According to transition-state theory on rev-vdW-DF2//r2SCAN+rVV10 (no better than guessing on published processes), the initial uptake of MoOCl4 with no inhibitor on H(1 ML, fcc hollows)/Ru(0001) vs. amorphous SiO₂ with 4.1 OH nm⁻² (P_prec = 10 Pa) (remark: this method missed its lab check on sticking probabilities; first steps on ideal surfaces, not a film's selectivity; one patch of a glass that a learned potential made; the limits are for a further step that takes 1 s or no time; the slab has a lower form; this approach missed its lab check on selectivity; uptake on H-covered Ru may be too low) has a lower limit of log10 of the uptake rate on H-covered Ru over that on SiO2 (250 °C) of -13.1, a lower limit of log10 of the uptake rate on H-covered Ru over that on SiO2 (400 °C) of -12.6, a lower limit of log10 of the uptake rate on H-covered Ru over that on SiO2 (550 °C) of -12.3, a upper limit of log10 of the uptake rate on H-covered Ru over that on SiO2 (250 °C) of -1.9, a upper limit of log10 of the uptake rate on H-covered Ru over that on SiO2 (400 °C) of -1.2 and a upper limit of log10 of the uptake rate on H-covered Ru over that on SiO2 (550 °C) of -0.7.